[DFT-PBEsol] IrCo2 in P-3m1, +2.4% biaxial strain in the (0001) plane, other dimensions held: net magnetization = 0.00 μB/atom